{"formula": "β-Si3N4(0001) functionalized with NH2 at 6.0/nm² and NH at 6.0/nm²", "case": "band of the rock of NH2 bonded to Si (5 modes per cell) at the reacting site before the step N-H* + Hf(NEtMe)4 → N-Hf(NEtMe)3* + HNEtMe, in-plane cell area of 1.5 nm²", "xc": "PBEsol", "remark": "not checked against measurements", "IR intensity per cell from the dynamic dipole normal to the surface [km/mol]": 3.8}
{"formula": "α-cristobalite SiO2(101) with 4.9 single silanols per nm²", "case": "band of the torsion of OH bonded to Si (one mode per cell) at the reacting site after the step O-SiMe3* + ZrCl4 → O-ZrCl3* + SiMe3Cl (earlier: SiMe3(NMe2) binds at O-H and loses NMe2 as HNMe2), 1.6 nm² cell", "xc": "PBEsol", "remark": "not checked against measurements; the product may have lower forms; rough, from few k-points", "I_IR per cell (in-plane, x + y) [km/mol]": 110}
{"formula": "NH2/H-terminated Si(100)-(2×1) (one of each per dimer, all NH2 on the same side of the dimer row)", "case": "band of the twist of NH2 bonded to Hf and Si (one mode per cell) at the reacting site after the step N-H* + Hf(NEtMe)4 → N-Hf(NEtMe)3* + HNEtMe, in-plane cell area of 1.2 nm²", "xc": "PBEsol", "remark": "not checked against measurements; the product may have lower forms; rough, from few k-points", "I_IR per cell (in-plane, x + y) [km/mol]": 160}
{"formula": "a-InGaZnO4 (6.9 OH/nm²)", "case": "band of the symmetric Si-O stretch of O bonded to Ga and Si (mixed with the bend of OH bonded to Ga and In; Ga-O stretch of O bonded to Ga and Si; one mode per cell) at the reacting site after the step O-H* + O-SiH3* → (O)2SiH2* + H2 (earlier: SiH3(NiPr2) binds at O-H and loses NiPr2 as HNiPr2), in-plane cell area of 1.2 nm²", "xc": "PBEsol", "remark": "not checked against measurements; one small patch, and a learned potential made the glass; the product may have lower forms; rough, from few k-points", "I_IR per cell (in-plane, x + y) [km/mol]": 280}
{"formula": "clean (-111) facet of m-HfO2", "case": "band of the symmetric Si-Cl stretch of Cl bonded to Si (mixed with the Si-Cl stretch of Cl bonded to Hf and Si; one mode per cell) at the reacting site after the step SiCl4 → SiCl3* + Cl*, in-plane cell area of 1.3 nm²", "xc": "r2SCAN+rVV10", "remark": "not checked against measurements; the product may have lower forms", "IR intensity per cell from the dynamic dipole normal to the surface [km/mol]": 22}
{"formula": "hydroxylated (0001) surface of α-Al2O3 at a bridging OH coverage of 15.3 nm⁻²", "case": "band of the O-H stretch of OH bonded to two Al (the lower in wavenumber of 2 such; one mode per cell) at the reacting site before the step O-H* + RuCp2 → O-Ru(C5H5)* + CpH, in-plane cell area of 1.4 nm²", "xc": "PBEsol", "remark": "not checked against measurements; rough, from few k-points", "I_IR per cell (in-plane, x + y) [km/mol]": 27}
{"formula": "pristine Mo(110) slab", "case": "band of the symmetric C-H stretch of CH3 bonded to Si (one mode per cell) at the reacting site after the step SiHMe3 → SiMe3* + H*, in-plane cell area of 1.1 nm²", "xc": "PBEsol", "remark": "not checked against measurements; the product may have lower forms", "IR intensity per cell from the dynamic dipole normal to the surface [km/mol]": 7.0}
{"formula": "Si0.5Ge0.5(100) surface with OH on the dimer Si and H on the dimer Ge, in a zigzag pattern along each row", "case": "band of the Si-O stretch of OH bonded to Si (2 modes per cell) at the reacting site after the step O-H* + MoO2Cl2 → O-MoO2Cl* + HCl, in-plane cell area of 1.2 nm²", "xc": "PBEsol", "remark": "not checked against measurements; one random arrangement of the alloy; the product may have lower forms; rough, from few k-points", "I_IR per cell (in-plane, x + y) [km/mol]": 450}
{"formula": "pristine Rh(111) slab", "case": "band of the N-N stretch of NH2 bonded to N and Rh (mixed with the wag of NH2 bonded to N and Rh; one mode per cell) at the reacting site after the step N2H4 → NHNH2* + H* (N2H4 dissociates at a bond to H), in-plane cell area of 1.0 nm²", "xc": "rev-vdW-DF2", "remark": "not checked against measurements; the product may have lower forms", "IR intensity per cell from the dynamic dipole normal to the surface [km/mol]": 2.5}
{"formula": "pristine Al(111) slab", "case": "band of the symmetric C-H stretch of CH3 bonded to Si (3 modes per cell) at the reacting site before the step SiMe3* → SiMe2* + Me* (earlier: SiMe3(NMe2) dissociates at its bond to NMe2), in-plane cell area of 1.1 nm²", "xc": "r2SCAN+rVV10", "remark": "not checked against measurements", "IR intensity per cell from the dynamic dipole normal to the surface [km/mol]": 16}
{"formula": "4H-SiC(0001) with one Si–OH bond at every outermost Si atom", "case": "band of the O-H stretch of weakly hydrogen-bonded OH bonded to Si (6 modes per cell) at the reacting site after the step O-H* + MoO2Cl2 → O-MoO2Cl* + HCl, in-plane cell area of 1.0 nm²", "xc": "PBEsol", "remark": "not checked against measurements; an idealized termination; the product may have lower forms; rough, from few k-points", "I_IR per cell (in-plane, x + y) [km/mol]": 2500}
{"formula": "bare La2O3(0001) in its hexagonal phase", "case": "band of the symmetric C-H stretch of CH3 bonded to N (one mode per cell) at the reacting site after the step SiMe3(NMe2) → SiMe3* + NMe2*, in-plane cell area of 1.2 nm²", "xc": "PBEsol", "remark": "not checked against measurements; the product may have lower forms", "IR intensity per cell from the dynamic dipole normal to the surface [km/mol]": 30}
{"formula": "pristine W(110) slab", "case": "band of the C-O stretch of CO bonded to Mo (the 3rd highest in wavenumber of 3 such; one mode per cell) at the reacting site after the step Mo(CO)6 → Mo(CO)5* + CO*, in-plane cell area of 1.1 nm²", "xc": "PBEsol", "remark": "not checked against measurements; the product may have lower forms", "IR intensity per cell from the dynamic dipole normal to the surface [km/mol]": 35}
{"formula": "AlN(10-10), with one NH2 on each top Al and one H on each top N", "case": "band of the Hf-N stretch of NH2 bonded to Hf (mixed with the antisymmetric Al-N stretch of NH bonded to three Al; one mode per cell) at the reacting site before the step N-H* + N-Hf(NH2)3* → (N)2Hf(NH2)2* + NH3 (earlier: HfCl4 binds at N-H and loses Cl as HCl, then NH3 replaces the grafted group's Cl with NH2, releasing HCl (three times)), 0.9 nm² cell", "xc": "rev-vdW-DF2", "remark": "not checked against measurements; less sure, as it couples to atoms that were held", "IR intensity per cell from the dynamic dipole normal to the surface [km/mol]": 4.3}
{"formula": "Ru(0001)-(2×2)-O (hcp hollow, 1/4 ML)", "case": "band of the rock of CH3 bonded to N (the highest in wavenumber of 3 such; one mode per cell) at the reacting site after the step SiMe3(NMe2) → SiMe3* + NMe2*, in-plane cell area of 1.0 nm²", "xc": "PBEsol", "remark": "not checked against measurements; the product may have lower forms", "IR intensity per cell from the dynamic dipole normal to the surface [km/mol]": 0.7}
{"formula": "pristine Ir(111) slab", "case": "band of the umbrella of CH3 bonded to C (2 modes per cell) at the reacting site before the step ZnEt* → Zn* + Et* (earlier: ZnEt2 dissociates at its bond to Et), in-plane cell area of 1.0 nm²", "xc": "rev-vdW-DF2", "remark": "not checked against measurements", "IR intensity per cell from the dynamic dipole normal to the surface [km/mol]": 2.6}